DFT results

According to r2SCAN, the (102) face of Ag2CuAsSe4 in I-4, tetragonal has a surface energy of 0.31 J/m2. At the an optimally tuned hybrid level, MgSc2O4 (magnesium scandium oxide) in Fd-3m, cubic shows a calculated band gap of 6.80 eV. According to r2SCAN, the Ti-Zn-Al compound TiZnAl2 in P4/mmm, tetragonal has a product of λ and the phonons' mean square energy in r2SCAN, with any correction for spin-orbit coupling of 156 meV² and a logarithmic mean energy of the phonons that couple of 29.2 meV. According to r2SCAN, orthorhombic TiNiSi has a net moment of 0.00 μB/atom. At the r2SCAN level, AgIn2AsSe2 in I-4m2, tetragonal shows a volume of 28.2 Å³/atom. According to r2SCAN, the (101) face of Ta-Ni-Al compound Ta4NiAl in P4/mcc, tetragonal (nonmagnetic calculation) has a work function of 4.30 eV. At the r2SCAN+rVV10 level, AgSbS in Pnma, orthorhombic shows a shear modulus of 10 GPa and a Young's modulus of 28 GPa. At the r2SCAN+U+rVV10 level, Ba4CaCu2O6(CO3) in Amm2, orthorhombic shows a volume of 15.8 Å³/atom. At the vdW-DF-cx level, the W-Ru compound WRu3 in P63/mmc, hexagonal shows a volume of 13.9 Å³/atom. According to r2SCAN, La3Bi2Te (lanthanum bismuth telluride) in C2/m, monoclinic has a calculated band gap of 0.00 eV. At the r2SCAN level, BiAuO2 in P21/m shows a net moment of 0.00 μB/atom. At the r2SCAN level, Sr3Ge2As4 in P21/c, monoclinic shows an electronic permittivity by r2SCAN of 9.73.